Calculated properties

Crystal & Space group & System & Theory & Remark & Result \\
\hline
ilmenite-type zinc metastannate & - & ε_biax = +3% in the (0001) plane, all other strains zero & GLLB-SC & doubtful & reciprocal of the direction-averaged inverse hole effective mass 4.091 m₀ \\
Ge3Si7 & Imm2 & +1.6% biaxial strain in the (001) plane & GFN1-xTB (tight binding) & doubtful: the gap is so narrow that the bands may be inverted & reciprocal of the direction-averaged inverse hole effective mass 0.257 m₀ \\
monoclinic K₂Hg₃Ge₂Se₈ & #5 & - & DFT-PBE & - & reciprocal of the direction-averaged inverse hole effective mass 1.052 m₀ \\
tetragonal Zr₂GeSiO₈ & #82 & - & DFT-PBE & doubtful & reciprocal of the direction-averaged inverse hole effective mass 1.511 m₀ \\
orthorhombic MgCdZn₂S₄ & #38 & - & DFT-r2SCAN & - & reciprocal of the direction-averaged inverse hole effective mass 0.479 m₀ \\
cotunnite-type calcium hydride & #62 & - & GLLB-SC & - & reciprocal of the direction-averaged inverse hole effective mass 1.750 m₀ \\
MoWSSe3 & P3m1 & +3% uniaxial strain along [0001] & GFN1-xTB (tight binding) & doubtful: it relaxed to a cell whose proportions differ from the given one's by over 8% & reciprocal of the direction-averaged inverse hole effective mass 1.116 m₀; energy difference ΔE with respect to the unstrained lattice 3.631 meV/atom; uniaxial stress (tension positive) 1.895 GPa \\
orthorhombic Al₃PAs₂ & #36 & - & rSCAN & - & reciprocal of the direction-averaged inverse hole effective mass 0.370 m₀ \\
wurtzite aluminum nitride & #186 & under uniaxial strain of -1.6% in the [112̄0] direction & DFT-PBEsol & - & reciprocal of the direction-averaged inverse hole effective mass 0.725 m₀; energy difference ΔE with respect to the unstrained lattice 2.783 meV/atom; uniaxial stress (tension positive) -5.288 GPa \\
hexagonal WMoS₂Se₂ & #187 & under uniaxial strain of -0.5% in the [11̄00] direction & DFT-PBE & - & reciprocal of the direction-averaged inverse hole effective mass 0.760 m₀ \\
rhombohedral Li₂TaNbO₆ & #148 & 12 GPa & GLLB-SC & doubtful & reciprocal of the direction-averaged inverse hole effective mass 0.971 m₀ \\
tetragonal Ca₂ZrPbO₆ & #123 & - & DFT-PBEsol & doubtful & reciprocal of the direction-averaged inverse hole effective mass 0.627 m₀ \\
trigonal titanium orthosilicate & #164 & in the GeSiO₄ lattice & PBEsol+U & doubtful & reciprocal of the direction-averaged inverse hole effective mass 1.201 m₀ \\
ordered WTe₀.₅Se₁.₅ & - & nanosheet & DFT-PBEsol & - & reciprocal of the direction-averaged inverse hole effective mass 0.474 m₀ \\
trigonal ScGa₂Al₃N₆ & #156 & - & DFT-r2SCAN & - & reciprocal of the direction-averaged inverse hole effective mass 0.748 m₀; G_VRH 93.64 GPa; Young's modulus (Voigt–Reuss–Hill average) 241.5 GPa; elastic constant C11 346.0 GPa; elastic constant C12 124.3 GPa \\
rhombohedral Sc₈AlInN₁₀ & #166 & - & DFT (LDA) & doubtful: the gap is so narrow that the bands may be inverted & reciprocal of the direction-averaged inverse hole effective mass 0.571 m₀ \\